Simulation summary

According to RPA@r2SCAN, ScSi2 (Fm-3m) has an energy relative to the Cmcm phase of 638.7 meV atom⁻¹.
At the r2SCAN+SOC level, CeGa (R-3m) (remark: doubtful: it includes the strain energy of another functional's geometry) shows an energy relative to the Cmcm phase of 324.6 meV atom⁻¹.
At the r2SCAN+rVV10 level, PbFBr (Cmcm) (relaxed from P21/m) shows an energy relative to the Cmcm phase of 0.00 meV atom⁻¹.
At the LAK level, FeHf3 (P4/mmm) (remark: doubtful: it includes the strain energy of another functional's geometry) shows an energy relative to the Cmcm phase of -49.65 meV atom⁻¹.